Computed values

| Formula | Symmetry | Functional | Sc quadrupolar coupling constant C_Q (absolute value) [MHz] | max. NQR freq. (Sc) [MHz] | EFG V_zz (Ag) [×10²¹ V/m²] | Asymmetry parameter of the electric field gradient at Ag |
|---|---|---|---|---|---|---|
| SrScAg2 | P4/mmm | r2SCAN | 8.65 | 1.85 | -2.23 | 0.00 |